r²SCAN predicts that a suspended (111)-oriented film, 0.71 nm in thickness, of cubic gold (Au) (Fm3̄m) (thickness: 3 atomic layers, top-side adsorbate: ordered O at 6.8 atoms/nm², temperature: 300 K, transport direction: [101̄], partitioning: atomic-sphere projection) (remark: partly reconstructed from the ideal cut; the adsorbed layer is unstable against desorbing as molecules) has a G_ads/G_total (ballistic, adsorbed O) of 8.6 %, a fraction of the ballistic conductance carried by layer 1 from the top of 21.3 %, a fraction of the ballistic conductance carried by layer 2 from the top of 32.7 % and a fraction of the ballistic conductance carried by layer 3 from the top of 37.4 %.